Calculated properties

quartz (silicon dioxide) [P3₂21], As_Si–Fᵢ, charge +1, spin 1/2, about C1 symmetry, nucleus: O with 1 As at 1.68 Å and 1 Si at 1.68 Å, 2.38 Å from the atom with the most spin by DD-PBE0 on HSE06 geometries -> ¹⁷O A_iso -2.51 MHz, b(¹⁷O) in A∥ = a + 2b -6.76 MHz, nuclear quadrupole coupling constant of ¹⁷O -9.66 MHz, ∫(ρ↑ − ρ↓) dV over the atom's Voronoi cell 0.031 electrons
amorphous SiO2 on amorphous InGaZnO4, In atom (bonded to 7 O at 2.07 to 2.48 Å; 6.4 Å into the amorphous InGaZnO4 from the interface) in a stack by HSE06 ΔSCF (remark: atoms' shifts narrowly missed their lab check; one small model of the interface) -> In 3d core-level shift with respect to the mean binding energy in the a-InGaZnO₄ interior 0.03 eV
Ir(111)-(2×2)-O (θ = 1/4, fcc sites), C atom (in C2H3O; bonded to O and C, and to O of the surface) of reacted acetic acid (split into C2H3O (on Ir and O) and OH (on Ir)), coverage 0.98 per nm² by RPBE ΔSCF on r2SCAN+rVV10 geometries (remark: not checked against measurements; other products may be lower) -> C 1s XPS chemical shift vs. C bonded to 2 O and C in AcOH vapor with the adsorbate-free substrate's work function added -2.61 eV
gaseous Rh(CO)(CNMe), name: carbonyl(methyl isocyanide)rhodium by ωB97M-V//ωB97X-D3(BJ) -> contribution of rhodium 4d atomic orbitals to the molecular orbital holding the excess electron in the relaxed anion 71 %, contribution of rhodium 5s atomic orbitals to the molecular orbital holding the excess electron in the relaxed anion 24 %, root-mean-square radius of the excess electron's orbital at the optimized anion geometry 1.4 angstrom